- Li7NbO6 (R3), neutral Nb interstitial, 28-atom cell: LDA net spin moment of the cell 0.997 μB, largest spin moment on one atom 0.569 μB
- ScBi<sub>2</sub>SbSe<sub>6</sub>, P incorporated on the Se sublattice (site 2 of 6) in a sheet, 1 in 24: HSE06 (remark: doubtful) net spin moment of the cell 0.500 μB, largest spin moment on one atom 0.071 μB